Relaxed structures from a DFT study of AlEt3 adsorbed on bare Pd(111)

They can include metastable forms and reference structures, such as a clean host or a free molecule. Learned potentials proposed many of the starting structures, and made any amorphous part.

A slab (AlC6H15Pd64), relaxed in r2SCAN+rVV10 with the first 32 atoms held:
86
Lattice="11.0037 0 0 -5.5019 9.5295 0 0 0 28" pbc="T T F"
Pd 0 1.589 5
Pd 2.751 1.589 5
Pd 5.503 1.589 5
Pd 8.254 1.589 5
Pd -1.375 3.971 5
Pd 1.375 3.971 5
Pd 4.127 3.971 5
Pd 6.878 3.971 5
Pd -2.751 6.354 5
Pd 0 6.354 5
Pd 2.751 6.354 5
Pd 5.503 6.354 5
Pd -4.127 8.736 5
Pd -1.375 8.736 5
Pd 1.375 8.736 5
Pd 4.127 8.736 5
Pd 1.375 0.794 7.246
Pd 4.127 0.794 7.246
Pd 6.878 0.794 7.246
Pd 9.629 0.794 7.246
Pd 0 3.177 7.246
Pd 2.751 3.177 7.246
Pd 5.503 3.177 7.246
Pd 8.254 3.177 7.246
Pd -1.375 5.559 7.246
Pd 1.375 5.559 7.246
Pd 4.127 5.559 7.246
Pd 6.878 5.559 7.246
Pd -2.751 7.942 7.246
Pd 0 7.942 7.246
Pd 2.751 7.942 7.246
Pd 5.503 7.942 7.246
Pd 0 0.004 9.47
Pd 2.75 0 9.468
Pd 5.5 0 9.474
Pd -1.378 2.387 9.47
Pd 1.371 2.4 9.505
Pd 4.128 2.382 9.474
Pd 6.877 2.382 9.472
Pd 2.733 4.744 9.516
Pd -2.749 4.759 9.473
Pd 5.493 4.762 9.477
Pd -4.122 7.142 9.474
Pd -1.365 7.133 9.513
Pd 1.346 7.139 9.514
Pd 4.132 7.149 9.452
Pd 2.746 9.523 9.475
Pd 0.015 4.774 9.567
Pd -0.02 1.552 11.716
Pd 2.76 1.57 11.716
Pd 5.504 1.59 11.728
Pd 8.245 1.578 11.727
Pd -1.403 3.953 11.732
Pd 6.866 3.962 11.731
Pd -2.785 6.344 11.73
Pd 5.501 6.349 11.735
Pd 2.795 6.38 11.677
Pd -4.133 8.725 11.736
Pd -1.389 8.747 11.72
Pd 1.384 8.745 11.743
Pd 4.13 8.727 11.73
Pd 4.135 3.971 11.753
Pd 1.366 3.911 11.957
Pd -0.053 6.375 11.969
Al 1.643 5.695 13.625
H 0.369 2.607 13.871
H 2.734 1.819 14.03
C 1.182 3.336 13.996
H -1.571 6.098 13.971
C -0.564 6.529 14.033
H -1.288 8.576 14.004
H 4.305 7.14 14.434
H 0.384 8.434 14.55
C 2.409 2.692 14.616
C -0.592 7.946 14.58
H 3.263 3.369 14.68
H 0.737 4.057 14.707
H 4.568 5.437 14.746
H -0.078 5.872 14.784
C 4.082 6.334 15.143
C 2.568 6.144 15.305
H 2.182 2.333 15.628
H -0.945 7.95 15.619
H 2.123 7.069 15.692
H 2.361 5.377 16.061
H 4.569 6.582 16.091

A slab (AlC6H15Pd64), relaxed in r2SCAN+rVV10 with the first 32 atoms held:
86
Lattice="11.0037 0 0 -5.5019 9.5295 0 0 0 28" pbc="T T F"
Pd 0 1.589 5
Pd 2.751 1.589 5
Pd 5.503 1.589 5
Pd 8.254 1.589 5
Pd -1.375 3.971 5
Pd 1.375 3.971 5
Pd 4.127 3.971 5
Pd 6.878 3.971 5
Pd -2.751 6.354 5
Pd 0 6.354 5
Pd 2.751 6.354 5
Pd 5.503 6.354 5
Pd -4.127 8.736 5
Pd -1.375 8.736 5
Pd 1.375 8.736 5
Pd 4.127 8.736 5
Pd 1.375 0.794 7.246
Pd 4.127 0.794 7.246
Pd 6.878 0.794 7.246
Pd 9.629 0.794 7.246
Pd 0 3.177 7.246
Pd 2.751 3.177 7.246
Pd 5.503 3.177 7.246
Pd 8.254 3.177 7.246
Pd -1.375 5.559 7.246
Pd 1.375 5.559 7.246
Pd 4.127 5.559 7.246
Pd 6.878 5.559 7.246
Pd -2.751 7.942 7.246
Pd 0 7.942 7.246
Pd 2.751 7.942 7.246
Pd 5.503 7.942 7.246
Pd 2.736 -0.001 9.455
Pd 1.373 2.381 9.472
Pd 4.127 2.374 9.476
Pd 6.883 2.383 9.467
Pd 9.628 2.381 9.47
Pd -2.746 4.781 9.517
Pd 0.003 4.769 9.511
Pd 2.753 4.762 9.471
Pd 5.505 4.762 9.471
Pd -4.105 7.139 9.518
Pd 1.351 7.132 9.521
Pd 4.126 7.138 9.473
Pd 0.014 9.527 9.455
Pd 2.751 9.515 9.477
Pd 5.502 9.517 9.48
Pd -1.376 7.109 9.558
Pd -1.376 8.799 11.646
Pd 0.005 1.563 11.735
Pd 2.751 1.586 11.741
Pd 5.513 1.582 11.729
Pd 8.261 1.561 11.727
Pd -1.369 3.919 11.723
Pd 1.397 3.927 11.724
Pd 6.873 3.934 11.713
Pd 4.133 3.957 11.729
Pd 2.779 6.342 11.73
Pd 5.494 6.348 11.727
Pd 1.38 8.735 11.746
Pd 4.131 8.723 11.743
Pd -4.127 8.74 11.754
Pd 0.048 6.296 11.943
Pd -2.777 6.334 11.978
Al -1.271 7.492 13.603
H 0.4 4.783 13.913
H 7.106 4.021 13.963
C 0.308 5.869 14.035
C -3.288 6.11 14.022
H 6.681 6.473 14.003
H 2.448 6.192 14.077
H 3.16 0.781 14.341
H -2.206 4.244 14.415
C 7.798 4.677 14.515
C 1.557 6.473 14.657
H 1.531 7.564 14.694
H -0.535 5.937 14.758
H -2.818 6.77 14.779
C 3.102 0.117 15.213
C -1.244 8.636 15.208
H -3.379 9.158 15.165
H -0.29 9.175 15.21
H 7.509 4.617 15.572
H 1.7 6.1 15.678
H 3.11 0.747 16.107
H -1.254 8.037 16.127

A slab (AlC6H15Pd64), relaxed in r2SCAN+rVV10 with the first 32 atoms held:
86
Lattice="11.0037 0 0 -5.5019 9.5295 0 0 0 28" pbc="T T F"
Pd 0 1.589 5
Pd 2.751 1.589 5
Pd 5.503 1.589 5
Pd 8.254 1.589 5
Pd -1.375 3.971 5
Pd 1.375 3.971 5
Pd 4.127 3.971 5
Pd 6.878 3.971 5
Pd -2.751 6.354 5
Pd 0 6.354 5
Pd 2.751 6.354 5
Pd 5.503 6.354 5
Pd -4.127 8.736 5
Pd -1.375 8.736 5
Pd 1.375 8.736 5
Pd 4.127 8.736 5
Pd 1.375 0.794 7.246
Pd 4.127 0.794 7.246
Pd 6.878 0.794 7.246
Pd 9.629 0.794 7.246
Pd 0 3.177 7.246
Pd 2.751 3.177 7.246
Pd 5.503 3.177 7.246
Pd 8.254 3.177 7.246
Pd -1.375 5.559 7.246
Pd 1.375 5.559 7.246
Pd 4.127 5.559 7.246
Pd 6.878 5.559 7.246
Pd -2.751 7.942 7.246
Pd 0 7.942 7.246
Pd 2.751 7.942 7.246
Pd 5.503 7.942 7.246
Pd 8.259 0.002 9.474
Pd 10.999 0.002 9.481
Pd -1.375 2.398 9.501
Pd 1.376 2.39 9.504
Pd 4.127 2.384 9.47
Pd 6.877 2.381 9.473
Pd 0.007 4.735 9.547
Pd -2.736 4.762 9.5
Pd 2.732 4.753 9.513
Pd 5.496 4.765 9.473
Pd -1.373 7.141 9.484
Pd 1.369 7.136 9.494
Pd 4.119 7.144 9.482
Pd 6.876 7.141 9.476
Pd -2.751 9.525 9.478
Pd -0.008 9.527 9.475
Pd 0.003 1.58 11.729
Pd 2.755 1.564 11.724
Pd 5.492 1.588 11.735
Pd 8.254 1.585 11.729
Pd 4.134 3.968 11.733
Pd 6.858 3.975 11.717
Pd -2.766 6.363 11.741
Pd 5.5 6.36 11.743
Pd -4.126 8.728 11.736
Pd 1.368 8.787 11.726
Pd -0.042 6.319 11.757
Pd 2.781 6.34 11.773
Pd -1.376 8.728 11.755
Pd 4.128 8.732 11.751
Pd -1.415 3.964 11.905
Pd 1.406 3.941 11.951
Al 1.349 7.219 13.495
C -1.866 3.979 13.904
H 3.839 3.255 14.014
C 1.685 3.586 13.953
H 8.164 4.471 13.997
H 8.354 1.961 14.108
H 1.406 2.534 14.074
H -1.095 4.64 14.307
H -0.905 2.09 14.405
H 0.919 4.218 14.408
H 3.349 4.918 14.402
C 9.143 2.606 14.527
C 3.062 3.867 14.5
H -1.095 7.07 15.333
C 1.085 7.255 15.44
H -0.53 8.73 15.36
H 8.943 2.684 15.605
H 3.097 3.611 15.57
C -0.339 7.732 15.764
H 1.272 6.26 15.857
H 1.832 7.922 15.884
H -0.514 7.774 16.843

A slab (AlC6H15Pd64), relaxed in rev-vdW-DF2 with the first 32 atoms held:
86
Lattice="11.0752 0 0 -5.5376 9.5914 0 0 0 28.182" pbc="T T F"
Pd 0 1.599 5.033
Pd 2.769 1.599 5.033
Pd 5.539 1.599 5.033
Pd 8.308 1.599 5.033
Pd -1.384 3.997 5.033
Pd 1.384 3.997 5.033
Pd 4.154 3.997 5.033
Pd 6.923 3.997 5.033
Pd -2.769 6.395 5.033
Pd 0 6.395 5.033
Pd 2.769 6.395 5.033
Pd 5.539 6.395 5.033
Pd -4.154 8.793 5.033
Pd -1.384 8.793 5.033
Pd 1.384 8.793 5.033
Pd 4.154 8.793 5.033
Pd 1.384 0.799 7.293
Pd 4.154 0.799 7.293
Pd 6.923 0.799 7.293
Pd 9.692 0.799 7.293
Pd 0 3.198 7.293
Pd 2.769 3.198 7.293
Pd 5.539 3.198 7.293
Pd 8.308 3.198 7.293
Pd -1.384 5.595 7.293
Pd 1.384 5.595 7.293
Pd 4.154 5.595 7.293
Pd 6.923 5.595 7.293
Pd -2.769 7.994 7.293
Pd 0 7.994 7.293
Pd 2.769 7.994 7.293
Pd 5.539 7.994 7.293
Pd 0.006 0.009 9.539
Pd 2.769 0.006 9.527
Pd 5.536 0.002 9.529
Pd 8.307 -0.001 9.53
Pd -1.379 2.392 9.517
Pd 4.152 2.401 9.528
Pd 6.927 2.404 9.536
Pd -2.774 4.809 9.519
Pd 5.534 4.801 9.533
Pd -4.144 7.198 9.541
Pd 4.152 7.197 9.533
Pd 1.378 2.43 9.576
Pd 0.03 4.817 9.633
Pd 2.758 4.793 9.571
Pd -1.366 7.178 9.579
Pd 1.375 7.188 9.568
Pd -1.451 3.964 11.734
Pd -0.01 1.598 11.814
Pd 2.776 1.589 11.788
Pd 5.543 1.608 11.799
Pd 8.307 1.595 11.805
Pd 4.183 4.006 11.792
Pd 6.911 4.002 11.808
Pd -2.776 6.39 11.828
Pd 2.802 6.415 11.795
Pd 5.55 6.404 11.809
Pd -4.152 8.793 11.81
Pd -1.399 8.81 11.786
Pd 1.41 8.825 11.783
Pd 4.169 8.8 11.805
Pd 1.436 3.982 12.06
Pd 0.015 6.459 12.054
Al -0.312 4.635 13.691
H 1.075 7.855 13.926
H 3.04 4.284 14.023
H 2.725 1.788 14.109
C 2.026 3.854 14.114
C 0.26 7.119 14.069
H -1.316 8.626 14.123
H 1.069 1.97 14.725
C 2.058 2.45 14.697
H 8.122 3.321 14.702
H 0.716 6.369 14.748
C -0.955 7.763 14.717
H 1.529 4.543 14.834
H -1.803 7.073 14.835
H 7.941 5.041 15.057
C 8.428 4.115 15.403
C -1.117 4.253 15.457
H 2.458 2.474 15.729
H -0.688 8.151 15.719
H -0.668 3.312 15.821
H -0.822 5.031 16.184
H 8.006 3.868 16.391

A slab (AlC6H15Pd64), relaxed in vdW-DF2 with the first 32 atoms held:
86
Lattice="11.5682 0 0 -5.7841 10.0183 0 0 0 29.4364" pbc="T T F"
Pd 0 1.671 5.257
Pd 2.892 1.671 5.257
Pd 5.785 1.671 5.257
Pd 8.677 1.671 5.257
Pd -1.446 4.175 5.257
Pd 1.445 4.175 5.257
Pd 4.339 4.175 5.257
Pd 7.231 4.175 5.257
Pd -2.892 6.68 5.257
Pd 0 6.68 5.257
Pd 2.892 6.68 5.257
Pd 5.785 6.68 5.257
Pd -4.339 9.184 5.257
Pd -1.446 9.184 5.257
Pd 1.445 9.184 5.257
Pd 4.339 9.184 5.257
Pd 1.445 0.835 7.618
Pd 4.339 0.835 7.618
Pd 7.231 0.835 7.618
Pd 10.123 0.835 7.618
Pd 0 3.34 7.618
Pd 2.892 3.34 7.618
Pd 5.785 3.34 7.618
Pd 8.677 3.34 7.618
Pd -1.446 5.844 7.618
Pd 1.445 5.844 7.618
Pd 4.339 5.844 7.618
Pd 7.231 5.844 7.618
Pd -2.892 8.349 7.618
Pd 0 8.349 7.618
Pd 2.892 8.349 7.618
Pd 5.785 8.349 7.618
Pd 2.896 0.009 9.946
Pd 5.782 0.001 9.94
Pd -1.435 2.493 9.923
Pd 4.336 2.51 9.942
Pd -2.901 5.033 9.927
Pd 5.775 5.018 9.948
Pd 2.894 10.017 9.943
Pd 0.013 0.012 9.963
Pd 7.239 2.514 9.956
Pd 1.437 2.556 10.011
Pd 2.872 5.006 10.006
Pd -4.323 7.522 9.967
Pd -1.413 7.487 10.02
Pd 1.429 7.5 10.002
Pd 4.33 7.516 9.957
Pd 0.045 5.038 10.103
Pd -1.553 4.122 12.212
Pd 0.002 1.69 12.342
Pd 2.894 1.67 12.297
Pd 5.785 1.681 12.309
Pd 8.679 1.66 12.323
Pd 4.371 4.191 12.298
Pd 7.208 4.186 12.326
Pd 2.922 6.697 12.327
Pd 5.805 6.697 12.325
Pd -4.325 9.19 12.333
Pd -1.458 9.199 12.296
Pd 1.484 9.227 12.273
Pd 4.368 9.195 12.322
Pd -2.878 6.675 12.369
Pd 1.529 4.166 12.829
Pd 0.04 6.791 12.813
Al -0.508 4.772 14.211
H 1.109 8.399 14.612
H 3.365 4.327 14.7
C 2.33 4.01 14.846
C 0.368 7.619 14.802
H 2.817 1.883 14.905
H -1.313 9.007 14.924
H 0.858 6.838 15.386
C 2.243 2.621 15.475
H 1.838 4.771 15.456
C -0.873 8.181 15.492
H 1.22 2.252 15.559
H -1.654 7.434 15.648
H 8.489 3.704 15.661
H -3.058 5.434 15.978
C -1.069 4.489 16.099
C 8.957 4.481 16.274
H -0.655 3.527 16.422
H 2.669 2.657 16.488
H -0.589 8.575 16.478
H -0.616 5.251 16.742
H 8.678 4.295 17.315

A slab (AlC6H15Pd64), relaxed in rev-vdW-DF2 with the first 32 atoms held:
86
Lattice="11.0752 0 0 -5.5376 9.5914 0 0 0 28.182" pbc="T T F"
Pd 0 1.599 5.033
Pd 2.769 1.599 5.033
Pd 5.539 1.599 5.033
Pd 8.308 1.599 5.033
Pd -1.384 3.997 5.033
Pd 1.384 3.997 5.033
Pd 4.154 3.997 5.033
Pd 6.923 3.997 5.033
Pd -2.769 6.395 5.033
Pd 0 6.395 5.033
Pd 2.769 6.395 5.033
Pd 5.539 6.395 5.033
Pd -4.154 8.793 5.033
Pd -1.384 8.793 5.033
Pd 1.384 8.793 5.033
Pd 4.154 8.793 5.033
Pd 1.384 0.799 7.293
Pd 4.154 0.799 7.293
Pd 6.923 0.799 7.293
Pd 9.692 0.799 7.293
Pd 0 3.198 7.293
Pd 2.769 3.198 7.293
Pd 5.539 3.198 7.293
Pd 8.308 3.198 7.293
Pd -1.384 5.595 7.293
Pd 1.384 5.595 7.293
Pd 4.154 5.595 7.293
Pd 6.923 5.595 7.293
Pd -2.769 7.994 7.293
Pd 0 7.994 7.293
Pd 2.769 7.994 7.293
Pd 5.539 7.994 7.293
Pd 8.312 0.003 9.533
Pd 11.07 0.004 9.541
Pd 4.152 2.401 9.529
Pd 6.919 2.398 9.532
Pd 5.531 4.799 9.532
Pd -1.383 7.189 9.543
Pd 4.144 7.193 9.542
Pd 6.919 7.189 9.536
Pd -2.771 9.588 9.538
Pd -0.01 9.59 9.534
Pd -1.385 2.416 9.561
Pd 1.383 2.408 9.564
Pd -2.754 4.794 9.56
Pd 0.004 4.768 9.61
Pd 2.746 4.787 9.571
Pd 1.376 7.184 9.553
Pd -0.001 1.595 11.799
Pd 2.77 1.58 11.794
Pd 5.525 1.603 11.807
Pd 8.304 1.599 11.796
Pd 4.158 3.995 11.798
Pd 6.9 4.003 11.787
Pd -2.787 6.406 11.81
Pd -0.044 6.364 11.83
Pd 2.795 6.384 11.844
Pd 5.533 6.403 11.815
Pd -4.156 8.789 11.809
Pd -1.388 8.788 11.824
Pd 1.375 8.849 11.795
Pd 4.152 8.793 11.823
Pd -1.426 3.99 11.988
Pd 1.414 3.972 12.032
Al 1.358 7.276 13.583
C -1.874 4.019 14.009
C 1.673 3.646 14.062
H 8.221 4.516 14.092
H 8.419 1.995 14.239
H 1.372 2.594 14.188
H 3.829 3.283 14.151
H -1.097 4.692 14.402
H 0.906 4.301 14.501
H 3.357 4.964 14.533
H -0.904 2.135 14.556
C 3.05 3.91 14.628
C 9.205 2.653 14.656
H -1.053 7.091 15.541
C 1.133 7.329 15.545
H -0.521 8.776 15.517
H 8.993 2.755 15.739
H 3.063 3.654 15.707
C -0.287 7.782 15.927
H 1.892 8.021 15.949
H 1.361 6.335 15.963
H -0.412 7.837 17.02

A slab (AlC6H15Pd64), relaxed in vdW-DF2 with the first 32 atoms held:
86
Lattice="11.5682 0 0 -5.7841 10.0183 0 0 0 29.4364" pbc="T T F"
Pd 0 1.671 5.257
Pd 2.892 1.671 5.257
Pd 5.785 1.671 5.257
Pd 8.677 1.671 5.257
Pd -1.446 4.175 5.257
Pd 1.445 4.175 5.257
Pd 4.339 4.175 5.257
Pd 7.231 4.175 5.257
Pd -2.892 6.68 5.257
Pd 0 6.68 5.257
Pd 2.892 6.68 5.257
Pd 5.785 6.68 5.257
Pd -4.339 9.184 5.257
Pd -1.446 9.184 5.257
Pd 1.445 9.184 5.257
Pd 4.339 9.184 5.257
Pd 1.445 0.835 7.618
Pd 4.339 0.835 7.618
Pd 7.231 0.835 7.618
Pd 10.123 0.835 7.618
Pd 0 3.34 7.618
Pd 2.892 3.34 7.618
Pd 5.785 3.34 7.618
Pd 8.677 3.34 7.618
Pd -1.446 5.844 7.618
Pd 1.445 5.844 7.618
Pd 4.339 5.844 7.618
Pd 7.231 5.844 7.618
Pd -2.892 8.349 7.618
Pd 0 8.349 7.618
Pd 2.892 8.349 7.618
Pd 5.785 8.349 7.618
Pd 8.68 0.004 9.948
Pd 4.335 2.508 9.945
Pd 7.226 2.507 9.947
Pd 5.776 5.018 9.944
Pd 5.772 -0.001 9.951
Pd 11.56 0.012 9.96
Pd -1.447 2.536 9.992
Pd 1.443 2.525 9.996
Pd -2.868 5.007 9.992
Pd 2.857 4.998 10
Pd -1.441 7.506 9.964
Pd 1.434 7.502 9.987
Pd 4.323 7.513 9.963
Pd 7.227 7.511 9.956
Pd -2.898 10.017 9.954
Pd 0.004 4.978 10.055
Pd -0.003 1.674 12.318
Pd 2.895 1.65 12.31
Pd 5.768 1.679 12.325
Pd 8.671 1.674 12.301
Pd 4.345 4.177 12.298
Pd 7.2 4.186 12.296
Pd -2.915 6.697 12.329
Pd 5.777 6.691 12.335
Pd -4.344 9.185 12.325
Pd -1.454 9.181 12.337
Pd 4.336 9.188 12.336
Pd 1.432 9.256 12.33
Pd -0.052 6.639 12.379
Pd 2.924 6.664 12.393
Pd -1.509 4.171 12.621
Pd 1.493 4.134 12.671
Al 1.427 7.606 14.096
C -1.914 4.252 14.704
C 1.669 3.843 14.769
H 8.695 4.767 14.773
H 1.269 2.837 14.896
H 8.825 2.257 15.018
H 3.766 3.26 14.974
H -1.118 4.903 15.063
H 0.965 4.577 15.159
H 3.479 4.99 15.221
H -0.994 2.349 15.277
C 9.634 2.892 15.39
C 3.06 3.993 15.373
C 1.252 7.646 16.078
H -0.893 7.163 16.208
H -0.563 8.891 16.16
H 9.466 3.038 16.468
H 2.995 3.824 16.459
H 1.607 6.69 16.481
C -0.198 7.936 16.548
H 1.938 8.415 16.452
H -0.259 7.976 17.64
